First-principles data

We ran r2SCAN on TiTaCN [R3m] (at 2 GPa) and found that its V/N is 10.4 A^3/atom.

We ran PET-OMat-S (machine-learned potential) on Ba2BiO6Ta [P4/mmm] and found that its V/N is 16.3 A^3/atom.

When MgO3Pb [R3c] (under 5 GPa pressure) is calculated with LDA, the V/N is 11.3 A^3/atom.

When CoMnPdPt [Pmmm] is calculated with MACE-MPA-0 (machine-learned potential), the V/N is 14.1 A^3/atom.